Calculated properties

Calculations on the neutral point defect Y_Nb in fergusonite YNbO4 (vs. pure elements, 24 atoms/cell) with optB86b-vdW (remark: doubtful: it includes the strain energy of another functional's geometry) yield a ΔE_f of 3.5 eV.